Mg2Ga2O3 in P2/m | r²SCAN | total magnetic moment per atom 0.0 Bohr magnetons per atom